DFT results

| formula | space group | method | B<sub>0</sub> [GPa] |
|---|---|---|---|
| ZrTiWMn<sub>3</sub> | P6<sub>3</sub>mc | r²SCAN | 121 |
| Ba<sub>3</sub>Mo<sub>2</sub>O<sub>7</sub> | I4/mmm | r²SCAN+U | 131 |
| Sb2O5 | C2/c | r²SCAN+rVV10 | 159 |
| MgFe<sub>3</sub>AlZrO<sub>9</sub> | P3c1 | r²SCAN | 183 |
| Er<sub>2</sub>MoO<sub>5</sub> | P4/m | r²SCAN | 171 |
| Na<sub>3</sub>AgPdPtSe<sub>4</sub> | Pmn2<sub>1</sub> | r²SCAN+rVV10 | 44 |
| LaPtAu | P-62m | r²SCAN | 106 |
| FeRu | P6<sub>3</sub>/mmc | r²SCAN | 224 |
| HfZn<sub>3</sub> | Imma | r²SCAN | 113 |
| Nd2TiVO6 | P21/c | r²SCAN | 181 |
| Hf<sub>5</sub>ZrNb<sub>2</sub>Mn<sub>11</sub> | Pm | r²SCAN | 97 |
| V<sub>2</sub>CrH<sub>6</sub> | Immm | GGA-PBEsol | 170 |